Formula, Space group, Case, expt., Method, Remark, Static dielectric constant κ
monoclinic MgSnF6 (magnesium hexafluorostannate), No. 12, -, -, DFT-PBEsol, -, 4.9
Mg3V2O8, Cmce, -, "static permittivity 7.9 (ceramic, microwave frequency, sintered at 950 C)", DFT-r2SCAN, -, 9.0
orthorhombic Sr5Se4Te, No. 71, -, -, DFT-PBEsol, -, 11.9
cubic BiHgBaRb, No. 216, -, -, DFT-PBEsol, doubtful, 31.6
low quartz (silica), -, -, static permittivity 4.52 (quartz), DFT (LDA), -, 4.8
orthorhombic BiMg2N3, No. 36, -, -, r2SCAN+D3(BJ), doubtful, 10.9
tetragonal Al2In3P5, No. 119, (001) plane strained biaxially by +2%, -, DFT-r2SCAN, -, 11.5
CsRbTe, P4/nmm, "+3% biaxial strain in the (001) plane, other dimensions held", -, DFT-r2SCAN, -, 6.3